Simulation summary

At the r²SCAN level, rhombohedral Ti3MoRe (R3m, rhombohedral) shows a max. atomic moment of 0.23 μB, a μ_0M_s of 0.07 T, an abs((N_↑ − N_↓)/(N_↑ + N_↓)) at E_F of 5 % and a min(E_non-FM) − E_FM of 2 meV per magnetic atom.

According to r²SCAN, hexagonal Ni2ZrSi (P63/mmc, hexagonal) (remark: the magnetic order is undecided) has a max. atomic moment of 0.11 μB, a μ_0M_s of 0.05 T, an abs((N_↑ − N_↓)/(N_↑ + N_↓)) at E_F of 38 % and a min(E_non-FM) − E_FM of 1 meV per magnetic atom.

At the r²SCAN level, orthorhombic Th2Co2Sn (Cmmm, orthorhombic) shows a max. atomic moment of 1.28 μB, a μ_0M_s of 0.00 T, an abs((N_↑ − N_↓)/(N_↑ + N_↓)) at E_F of 0.0 % and a min(E_non-FM) − E_FM of -13.2 meV per magnetic atom.

At the GGA-PBE level, orthorhombic ZrCrB4 (Cmmm, orthorhombic) shows a max. atomic moment of 0.74 μB, a μ_0M_s of 0.00 T, an abs((N_↑ − N_↓)/(N_↑ + N_↓)) at E_F of 0.0 % and a min(E_non-FM) − E_FM of -30 meV per magnetic atom.

At the r²SCAN level, hexagonal Sc6FeTe2 (P-62m, hexagonal) shows a max. atomic moment of 2.39 μB, a μ_0M_s of 0.13 T, an abs((N_↑ − N_↓)/(N_↑ + N_↓)) at E_F of 3 % and a min(E_non-FM) − E_FM of 15.8 meV per magnetic atom.

Experimentally, FeSn (P6/mmm) has an ordered moment of 1.55 μB (for Fe, 4.2 K). According to r²SCAN, kagome FeSn (P6/mmm, hexagonal) has a max. atomic moment of 2.60 μB, a μ_0M_s of 0.76 T, an abs((N_↑ − N_↓)/(N_↑ + N_↓)) at E_F of 7 % and a min(E_non-FM) − E_FM of 12 meV per magnetic atom.

At the r²SCAN level, orthorhombic Ag3O4 (Cmmm, orthorhombic) shows a max. atomic moment of 0.52 μB, a μ_0M_s of 0.00 T, an abs((N_↑ − N_↓)/(N_↑ + N_↓)) at E_F of 0.0 % and a min(E_non-FM) − E_FM of -20 meV per magnetic atom.

According to r2SCAN+rVV10, NiTa4Te4 (P4/mcc) (remark: the magnetic order is undecided) has a max. atomic moment of 0.09 μB, a μ_0M_s of 0.01 T, an abs((N_↑ − N_↓)/(N_↑ + N_↓)) at E_F of 2 % and a min(E_non-FM) − E_FM of 2 meV per magnetic atom.

At the r2SCAN+rVV10 level, trigonal ZrCl (P-3m1, trigonal) (remark: the magnetic order is undecided) shows a max. atomic moment of 0.07 μB, a μ_0M_s of 0.04 T, an abs((N_↑ − N_↓)/(N_↑ + N_↓)) at E_F of 39 % and a min(E_non-FM) − E_FM of 3 meV per magnetic atom.

At the r²SCAN level, rhombohedral CeCo6Ni6B6 (R-3m, rhombohedral) shows a max. atomic moment of 0.70 μB, a μ_0M_s of 0.17 T and an abs((N_↑ − N_↓)/(N_↑ + N_↓)) at E_F of 39 %.

At the r²SCAN level, trigonal Zr2Os (P-3m1, trigonal) shows a max. atomic moment of 0.81 μB, a μ_0M_s of 0.20 T, an abs((N_↑ − N_↓)/(N_↑ + N_↓)) at E_F of 1 % and a min(E_non-FM) − E_FM of 17.7 meV per magnetic atom.

At the r²SCAN level, orthorhombic Ba2YCu3O7 (Pmmm, orthorhombic) shows a max. atomic moment of 0.40 μB, a μ_0M_s of 0.00 T, an abs((N_↑ − N_↓)/(N_↑ + N_↓)) at E_F of 0.0 % and a min(E_non-FM) − E_FM of -26 meV per magnetic atom.